* LuAl3O6 (R3): DD-RSH-CAM calculated band gap 8.78 eV
* rhombohedral ordered Hg0.2Zn0.8S0.8Te0.2 (R3m): hybrid DFT (HSE06) energy of formation -0.70 eV/atom